Q: What does optPBE-vdW give for a Ni substitutional on Cr in CrFeAs (space group P6̄2m) (on 1 of 9 sublattice sites) (remark: not the ground state)?
A: The DOS near EF (about ±0.4 eV) is 1.029 states/eV per atom, the near-EF spin polarization is 21.79 %, the net magnetic moment of the simulation cell (spin only) is 17.37 μB and the maximum local spin moment is 2.194 μB.